{"compound": "clean W(110)", "system": "MoO2Cl2 adsorbed, lateral cell area: 1.13 nm²", "method": "r²SCAN+rVV10", "remark": "the adsorbed molecule has a nearly broken bond", "minimum Mo(molecule)–W(surface) distance [Å]": 2.45, "minimum O(molecule)–W(surface) distance [Å]": 1.96, "minimum Cl(molecule)–W(surface) distance [Å]": 2.56, "largest Mo-Cl bond stretch on adsorption [%]": 20, "net QTAIM (Bader) charge of the adsorbed species [e]": -2.01}
{"compound": "aluminum and tantalum co-doped HfO2, monoclinic P21/c polymorph, 12.5% and 12.5% of cation sites respectively", "system": "cell and ions relaxed to zero stress, single Hf24Al4Ta4O64 SQS cell", "method": "HSE06 hybrid DFT", "direction-averaged clamped-strain static permittivity": 18.6, "smallest principal component of the clamped static dielectric tensor": 16.0, "middle principal static relative permittivity at fixed strain": 19.0, "highest principal static relative permittivity at constant strain": 20.7}
{"compound": "SiO2/Si(110) interface", "system": "Si atom (bonded to 4 O at 1.58 to 1.74 Å; 2.3 Å from the defect's centre; 2.4 Å into the amorphous SiO2 from the interface) at interstitial H (charge +1; 1.3 Å into the amorphous SiO2 from the interface) in a stack", "method": "HSE06 ΔSCF", "remark": "atoms' shifts narrowly missed their lab check; one small model of the interface; the frozen core made Si's shifts 12% too large in test molecules; includes this model's interface dipole", "Si 2p CLS vs. the average BE inside defect-free Si [eV]": 4.86}
{"compound": "gas-phase abstraction Ru(C2H5)Cp(CO)2 + NH2 → Ru(C2H4)Cp(CO)2 + NH3", "method": "transition-state theory with Eckart tunneling on PBE0-D3(BJ)//ωB97X-D3(BJ)", "remark": "not checked against measurements", "common logarithm of the high-pressure limiting rate coefficient in cm³ molecule⁻¹ s⁻¹ at 100 °C": -14.0, "common logarithm of the high-pressure limiting rate coefficient in cm³ molecule⁻¹ s⁻¹ at 200 °C": -13.9, "common logarithm of the high-pressure limiting rate coefficient in cm³ molecule⁻¹ s⁻¹ at 300 °C": -13.8, "common logarithm of the high-pressure limiting rate coefficient in cm³ molecule⁻¹ s⁻¹ at 400 °C": -13.7}
{"compound": "amorphous Si2N2O (1.7 NH2/nm², 3.4 OH/nm², 3.4 NH/nm²)", "system": "reaction N-H* + MoCl5 → N-MoCl4* + HCl at a full inhibitor layer of (dimethylamino)trimethylsilane (bound by SiMe3(NMe2) + H* → SiC3H9* + C2H7N; 2.5 per nm²), 10 Pa gas pressure, 1.18 nm² cell", "method": "transition-state theory on rev-vdW-DF2//r²SCAN+rVV10", "remark": "not checked against measurements; its edge-sharing tetrahedra may be unusually reactive; one patch of a glass that a learned potential made; the slab has a lower form; with estimated vibrations", "common logarithm of the net per-site reaction rate in s⁻¹ at 250 °C, competition from other reactions ignored": -5.1, "common logarithm of the net per-site reaction rate in s⁻¹ at 400 °C, competition from other reactions ignored": -4.7, "common logarithm of the net per-site reaction rate in s⁻¹ at 550 °C, competition from other reactions ignored": -4.4}
{"compound": "Ga2O3 in the amorphous state", "system": "O atom (bonded to 3 Ga; 3.59 Å from the defect) at an O vacancy holding one H (charge +1; as H on metal; the missing O was bonded to 3 Ga; nearest metals Ga at 1.7 Å, Ga at 1.9 Å, Ga at 2.5 Å, Ga at 3.1 Å and Ga at 3.5 Å)", "method": "r2SCAN meta-GGA", "remark": "not checked against measurements; a learned potential made the glass; without the cell's charged background, about 0.2 eV higher per unit of positive charge; with the core hole its sign may differ", "O 1s BE shift (initial state only) vs. mean O BE of the defect-free film [eV]": 1.00, "O 1s BE shift (initial state only, same atom, defective minus pristine) [eV]": 0.14}
{"compound": "La-substituted wurtzite Al0.75Sc0.25N (4.17% cation-site substitution)", "system": "cell and ions relaxed to zero stress, single Al34Sc12La2N48 SQS cell", "method": "r²SCAN+rVV10", "crystal density [g cm⁻³]": 3.592, "effective polar phonon frequency (⊥ c) [1/cm]": 585, "effective polar-mode frequency along the c-axis [1/cm]": 486}
{"compound": "Cu", "space_group": "Fm-3m", "system": "Mo-C pair (Mo on Cu's site and interstitial C), 108-site supercell, 4.09 Å apart, sharing 1 host neighbour, C beside 6 Cu", "method": "r2SCAN meta-GGA", "nearest C–Cu separation [Å]": 1.89}
{"compound": "a-SiO2 with a surface OH coverage of 4.1 per nm²", "system": "reaction Mo(CO)6 → Mo(CO)5* + CO at a full inhibitor layer of trimethoxy(propyl)silane (bound by Si(nPr)(OMe)3 + H* → SiC5H13O2* + CH4O; 2.8 per nm²), less one molecule per cell,, lateral cell area: 1.45 nm²", "method": "rev-vdW-DF2//r²SCAN+rVV10", "remark": "not checked against measurements; one patch of a glass that a learned potential made; the slab has a lower form", "ΔE‡ relative to the separated reactants [eV]": 0.68, "surface reaction barrier starting from the adsorbed state [eV]": 1.25, "TS energy on the inhibited surface relative to that on the uninhibited surface, each at its best site [eV]": 0.16, "reaction energy from the separated reactants to the adsorbed products [eV]": 0.33, "ΔE, separated reactants → separated products [eV]": 0.34}
{"compound": "sublimation of In2I6", "system": "molecular crystal, space group P21/c, Z = 2 in the primitive cell, hypothetical structure based on the Ga analogue", "method": "rev-vdW-DF2", "remark": "this method missed its lab check on differences between like compounds; the real compound may be bridged, and far less volatile; this functional's sublimation energies depend on the pseudopotentials", "electronic energy change on sublimation (no vibrational terms) [kJ/mol]": 137.5, "enthalpy change on sublimation at 298 K [kJ/mol]": 132.6, "energy required to separate the crystal into isolated molecules frozen at their crystal geometry [kJ/mol]": 139.3, "monomer relaxation energy E(optimized) − E(crystal geometry) [kJ/mol]": -1.8}
{"compound": "the aqueous cleavage of the Si-F bond of SiH2(SiH3)-F (a cluster model of silicon after a halogen's etch) by water (helped by HF)", "system": "3 further explicit waters, etchant at 1 mol/L, associative path", "method": "ωB97M-V/C-PCM//B3LYP-D4", "remark": "this method missed its lab check", "ΔG‡(25 °C, largest rise from reactants or any earlier minimum) [kJ/mol]": 67.3, "log10 of the reaction rate per bond in 1/s from the Eyring equation at 25 °C with 1 M etchant": 1.0}
{"compound": "missing O atom with 2 Cl atoms added, near the boundary of amorphous HfO2 on amorphous In2O3", "system": "in the amorphous In2O3, 0.6 Å away from interface 1", "method": "HSE06 hybrid DFT", "remark": "one site in one model; a metastable level; the glass itself may hold the carrier; includes a wider rearrangement of the stack; this method missed its lab check", "thermodynamic charge-state transition energy (+2/+1) measured from the valence band top of amorphous In2O3 [eV]": 1.35}
{"compound": "CuAu-ordered Ga0.5Al0.5As", "system": "Ti_{i}, atomically ordered alloy", "method": "HSE06 hybrid DFT", "remark": "a lower state may be missing; less sure for a partly filled d or f shell; this method missed its lab check", "transition level ε(+/2+) measured from the VBM [eV]": 0.67, "transition level ε(+/2+) measured down from the CBM [eV]": 1.17}
{"compound": "Ga/Ta co-substituted Pca2₁ ZrO2 (Ga on 12.5% of cation sites, Ta on 12.5% of cation sites)", "system": "at zero stress, single quasirandom Zr24Ga4Ta4O64 supercell without domain walls, tensor axes: 1 long axis, 3 along P (P = 0 in fluorite)", "method": "DFT (PBEsol)", "remark": "not checked against measurements; linear only in small strains", "C11 [GPa]": 245, "C22 [GPa]": 330, "C33 [GPa]": 354, "C23 [GPa]": 115, "C13 [GPa]": 69, "C12 [GPa]": 83}
{"compound": "tantalum disilicide", "space_group": "P6222, no. 180", "system": "neutral V_{Ta}, element-rich limits at μi = μi(pure element) or where a vacancy formation energy reaches zero, other compounds neglected", "method": "RPBE on r²SCAN geometries", "remark": "not checked against measurements", "energy of formation at Ta-rich chemical potentials [eV]": 2.99, "energy of formation at Si-rich chemical potentials [eV]": 1.66}
{"compound": "amorphous Si3N4 with 4.3 NH2 and 4.3 NH per nm²", "system": "reaction [CHO2]* + Mo(CO)6 → [CHO2]Mo(CO)5* + CO at a full inhibitor layer of HCOOH (bound by HCOOH + NH2* → CHO2* + NH3; 4.3 per nm²), 1.16 nm² cell, gas at 10 Pa", "method": "transition-state theory on optB88-vdW//r²SCAN+rVV10", "remark": "not checked against measurements; an unconfirmed saddle; its edge-sharing tetrahedra may be unusually reactive; one patch of a glass that a learned potential made; the slab has a lower form; with estimated vibrations", "Arrhenius activation energy for reaction from the adsorbed state (250 °C) [eV]": 1.35, "common logarithm of the forward reaction rate coefficient (per second, from the adsorbed state) at 250 °C": 0.0, "base-10 logarithm of the reverse rate coefficient in s⁻¹ at 250 °C": 7.3, "log10 of the reactive sticking coefficient at 250 °C": -10.7}